Calculations on an O atom (bonded to 2 In and 2 Zn; 3.12 Å from the defect) at an O vacancy (charge +2; the missing O was bonded to 1 In, 1 Ga and 1 Zn; nearest metals Zn at 2.2 Å, Ga at 3.0 Å, Zn at 3.4 Å, In at 3.4 Å and Zn at 3.4 Å) in amorphous InGaZnO4 of low density (5.24 g/cm³) with HSE06 on r2SCAN geometries (remark: such values missed their lab check; a learned potential made the glass; the structure isn't a minimum in HSE06; includes a lasting rearrangement of the glass) yield a C_Q (e²qQ/h) of ¹⁷O of -3.59 MHz.
With r2SCAN meta-GGA, we obtain for an O atom (bonded to 1 In and 3 Zn; 2.47 Å from the defect) at an O vacancy (charge +2; the missing O was bonded to 1 In and 3 Zn; nearest metals Zn at 2.1 Å, In at 2.2 Å, Zn at 2.3 Å, Zn at 2.4 Å and In at 3.4 Å) in amorphous In-Zn oxide (In:Zn = 1:3) (remark: such values missed their lab check; a learned potential made the glass; includes a lasting rearrangement of the glass) a C_Q (e²qQ/h) of ¹⁷O of 5.64 MHz and a quadrupole asymmetry parameter η of 0.19.
With r2SCAN meta-GGA, we obtain for an O atom (bonded to 1 In, 1 Ga and 1 Zn at 1.86 to 2.11 Å) in amorphous indium gallium zinc oxide with an atomic ratio of In:Ga:Zn = 2:2:1 (undefected host, quenched structure no. 2) (remark: such values missed their lab check; a learned potential made the glass) a C_Q (e²qQ/h) of ¹⁷O of 4.80 MHz and a quadrupole asymmetry parameter η of 0.32.
With LAK on r2SCAN geometries, we obtain for an O atom (bonded to 2 Ga and 1 Zn at 1.84 to 1.94 Å) in amorphous indium gallium zinc oxide with an atomic ratio of In:Ga:Zn = 1:3:2 (undefected host, quenched structure no. 2) (remark: such values missed their lab check; a learned potential made the glass) a C_Q (e²qQ/h) of ¹⁷O of 4.24 MHz.
With HSE06 on r2SCAN geometries, we obtain for an O atom (bonded to 4 In; 3.91 Å from the defect) at an O vacancy holding one H (charge +1; as H on metal; the missing O was bonded to 3 In and 1 Ga; nearest metals Ga at 1.8 Å, In at 2.2 Å, In at 2.3 Å, In at 2.3 Å and In at 3.4 Å) in amorphous indium gallium zinc oxide with an atomic ratio of In:Ga:Zn = 5:1:3 (remark: such values missed their lab check; a learned potential made the glass) a C_Q (e²qQ/h) of ¹⁷O of 2.70 MHz.
With HSE06 on r2SCAN geometries, we obtain for an O atom (bonded to 3 Ga; to 2 Ga and 1 Zn without the defect; 3.00 Å from the defect) at interstitial H (charge -1; as H on metal; nearest metals Ga at 1.5 Å, Ga at 1.8 Å, Ga at 3.0 Å, Ga at 3.1 Å and Ga at 3.2 Å) in non-crystalline Ga-Zn oxide of metal composition Ga:Zn = 5:1 (remark: such values missed their lab check; a learned potential made the glass; usually not the lowest form at this charge; the sign means little, as η is near 1) a C_Q (e²qQ/h) of ¹⁷O of 3.84 MHz.
Calculations on an O atom (bonded to 3 In; 3.96 Å from the defect) at interstitial H (charge -1; as a hydroxyl; nearest metals In at 2.6 Å, Ga at 2.7 Å, In at 2.7 Å, In at 2.7 Å and In at 2.8 Å) in amorphous In-Ga-Zn oxide (In:Ga:Zn = 10:1:1) with LAK on r2SCAN geometries (remark: such values missed their lab check; a learned potential made the glass; it may ionize in a larger cell; metals trap two of the electrons, and in HSE06 such forms are almost never as stable as charge +1) yield a C_Q (e²qQ/h) of ¹⁷O of 4.15 MHz.
Calculations on an O atom (bonded to 2 In and 1 Zn; 3.20 Å from the defect) at an O vacancy (charge 0; the missing O was bonded to 4 In; nearest metals In at 1.7 Å, In at 2.1 Å, In at 2.2 Å, In at 2.4 Å and Ga at 3.4 Å) in amorphous indium gallium zinc oxide with an atomic ratio of In:Ga:Zn = 3:1:2 with r2SCAN meta-GGA (remark: such values missed their lab check; a learned potential made the glass; includes a lasting rearrangement of the glass) yield a C_Q (e²qQ/h) of ¹⁷O of 5.67 MHz and a quadrupole asymmetry parameter η of 0.45.
Calculations on an O atom (bonded to 3 In and 1 Ga; 3.08 Å from the defect) at an O vacancy (charge 0; the missing O was bonded to 1 In and 2 Ga; nearest metals Ga at 1.5 Å, In at 1.9 Å, Ga at 2.4 Å, Ga at 2.7 Å and Ga at 3.5 Å) in non-crystalline In-Ga oxide of metal composition In:Ga = 3:1 with r2SCAN meta-GGA (remark: such values missed their lab check; a learned potential made the glass) yield a C_Q (e²qQ/h) of ¹⁷O of 2.68 MHz and a quadrupole asymmetry parameter η of 0.47.
With LAK on r2SCAN geometries, we obtain for an O atom (bonded to 1 Ga and 2 Zn; 3.41 Å from the defect) at an O vacancy holding two H (charge +2; as one H on metal and a hydroxyl; the missing O was bonded to 3 In; nearest metals In at 2.1 Å, In at 2.5 Å, Zn at 2.8 Å, In at 2.9 Å and Zn at 3.4 Å) in amorphous indium gallium zinc oxide with an atomic ratio of In:Ga:Zn = 4:2:3 (remark: such values missed their lab check; a learned potential made the glass) a C_Q (e²qQ/h) of ¹⁷O of 4.09 MHz.
With LAK on r2SCAN geometries, we obtain for an O atom (of a hydroxyl; neighbours In at 2.11 Å (which has 5 O), In at 2.25 Å (5 O), In at 2.31 Å (6 O); H at 0.989 Å; 0.99 Å from the defect) at interstitial H (charge +1; as a hydroxyl; nearest metals In at 2.5 Å, In at 2.6 Å, Ga at 2.6 Å, In at 2.6 Å and In at 2.7 Å) in non-crystalline In-Ga oxide of metal composition In:Ga = 2:1 (remark: such values missed their lab check; a learned potential made the glass) a C_Q (e²qQ/h) of ¹⁷O of -4.81 MHz and a quadrupole asymmetry parameter η of 0.40.
Calculations on an O atom (bonded to 4 In at 2.14 to 2.28 Å) (the highest in coupling of 3 such) in non-crystalline In-Zn oxide of metal composition In:Zn = 2:1 (undefected host, quenched structure no. 1) with LAK on r2SCAN geometries (remark: such values missed their lab check; a learned potential made the glass) yield a C_Q (e²qQ/h) of ¹⁷O of 2.89 MHz.
With HSE06 on r2SCAN geometries, we obtain for an O atom (bonded to 4 Zn at 1.95 to 2.07 Å) in amorphous indium gallium zinc oxide with an atomic ratio of In:Ga:Zn = 1:1:2 (undefected host, quenched structure no. 6) (remark: such values missed their lab check; a learned potential made the glass) a C_Q (e²qQ/h) of ¹⁷O of -2.71 MHz.
Calculations on an O atom (bonded to 2 In and 2 Ga at 1.87 to 2.48 Å) in non-crystalline In-Ga oxide of metal composition In:Ga = 1:1 (undefected host, quenched structure no. 1) with r2SCAN with semicore states (remark: such values missed their lab check; a learned potential made the glass) yield a C_Q (e²qQ/h) of ¹⁷O of -3.22 MHz.
Calculations on an O atom (bonded to 2 In and 1 Zn; to 2 In, 1 Ga and 1 Zn without the defect; 3.82 Å from the defect) at interstitial H (charge +1; as a hydroxyl; nearest metals In at 2.5 Å, Ga at 2.7 Å, In at 2.7 Å, In at 2.8 Å and In at 3.1 Å) in amorphous indium gallium zinc oxide with an atomic ratio of In:Ga:Zn = 2:1:1 with r2SCAN meta-GGA (remark: such values missed their lab check; a learned potential made the glass) yield a C_Q (e²qQ/h) of ¹⁷O of 4.61 MHz and a quadrupole asymmetry parameter η of 0.41.
Calculations on an O atom (bonded to 1 In, 1 Ga and 2 Zn; 2.64 Å from the defect) at an O vacancy holding two H (charge +2; as one H on metal and a hydroxyl; the missing O was bonded to 1 In, 1 Ga and 1 Zn; nearest metals Zn at 1.7 Å, Ga at 2.0 Å, In at 2.8 Å, Zn at 3.3 Å and Zn at 3.3 Å) in amorphous indium gallium zinc oxide with an atomic ratio of In:Ga:Zn = 5:1:6 with LAK on r2SCAN geometries (remark: such values missed their lab check; a learned potential made the glass) yield a C_Q (e²qQ/h) of ¹⁷O of 3.24 MHz.
Calculations on an O atom (bonded to 4 In; 3.91 Å from the defect) at an O vacancy (charge 0; the missing O was bonded to 4 In; nearest metals In at 1.6 Å, In at 2.1 Å, In at 2.1 Å and In at 2.7 Å) in amorphous In2O3 with HSE06 on r2SCAN geometries (remark: such values missed their lab check; a learned potential made the glass; it may ionize in a larger cell; the sign means little, as η is near 1) yield a C_Q (e²qQ/h) of ¹⁷O of -2.11 MHz.
Calculations on an O atom (bonded to 3 In and 1 Zn at 2.03 to 2.32 Å) in amorphous indium gallium zinc oxide with an atomic ratio of In:Ga:Zn = 2:1:2 (undefected host, quenched structure no. 1) with LAK on r2SCAN geometries (remark: such values missed their lab check; a learned potential made the glass; the sign means little, as η is near 1) yield a C_Q (e²qQ/h) of ¹⁷O of -1.69 MHz.
Calculations on an O atom (bonded to 3 Ga; 2.42 Å from the defect) (the lower in coupling of 2 such) at an O vacancy holding one H (charge -1; as H on metal; the missing O was bonded to 3 Ga; nearest metals Ga at 1.3 Å, Ga at 1.8 Å, Ga at 2.5 Å, Ga at 3.0 Å and Ga at 3.1 Å) in a-Ga2O3 with HSE06 on r2SCAN geometries (remark: such values missed their lab check; a learned potential made the glass; metals trap two of the electrons, and in HSE06 such forms are almost never as stable as charge +1) yield a C_Q (e²qQ/h) of ¹⁷O of 3.89 MHz.
Calculations on an O atom (bonded to 1 Ga and 3 Zn at 1.90 to 2.10 Å) in amorphous In-Ga-Zn oxide (In:Ga:Zn = 1:2:1) (defect-free, quenched sample 2) with HSE06 on r2SCAN geometries (remark: such values missed their lab check; a learned potential made the glass) yield a C_Q (e²qQ/h) of ¹⁷O of 2.36 MHz.
Calculations on an O atom (bonded to 2 In and 1 Ga; 3.06 Å from the defect) at an O vacancy holding one H (charge -1; as H on metal; the missing O was bonded to 2 In and 2 Ga; nearest metals Ga at 2.0 Å, In at 2.1 Å, In at 2.2 Å, Ga at 2.2 Å and In at 3.5 Å) in amorphous indium gallium zinc oxide with an atomic ratio of In:Ga:Zn = 3:2:1 with LAK on r2SCAN geometries (remark: such values missed their lab check; a learned potential made the glass; metals trap two of the electrons, and in HSE06 such forms are almost never as stable as charge +1) yield a C_Q (e²qQ/h) of ¹⁷O of 5.12 MHz.
With r2SCAN meta-GGA, we obtain for an O atom (bonded to 1 Ga and 3 Zn; 2.63 Å from the defect) at an O vacancy (charge 0; the missing O was bonded to 1 Ga and 3 Zn; nearest metals Zn at 2.1 Å, Zn at 2.1 Å, Zn at 2.5 Å, Ga at 2.6 Å and Ga at 3.1 Å) in amorphous In-Ga-Zn oxide (In:Ga:Zn = 1:3:6) (remark: such values missed their lab check; a learned potential made the glass) a C_Q (e²qQ/h) of ¹⁷O of 4.35 MHz and a quadrupole asymmetry parameter η of 0.54.
Calculations on an O atom (bonded to 2 Ga and 1 Zn; 3.25 Å from the defect) at an O vacancy (charge +2; the missing O was bonded to 1 In, 1 Ga and 2 Zn; nearest metals Zn at 1.7 Å, Zn at 2.1 Å, Ga at 2.3 Å, In at 2.7 Å and Zn at 3.1 Å) in amorphous In-Ga-Zn oxide (In:Ga:Zn = 1:1:4) with r2SCAN meta-GGA (remark: such values missed their lab check; a learned potential made the glass) yield a C_Q (e²qQ/h) of ¹⁷O of 5.41 MHz and a quadrupole asymmetry parameter η of 0.54.
With r2SCAN meta-GGA, we obtain for an O atom (bonded to 1 Ga and 2 Zn at 1.81 to 1.99 Å) in amorphous Ga-Zn oxide (Ga:Zn = 1:1) (defect-free, quenched sample 2) (remark: such values missed their lab check; a learned potential made the glass) a C_Q (e²qQ/h) of ¹⁷O of 4.82 MHz and a quadrupole asymmetry parameter η of 0.80.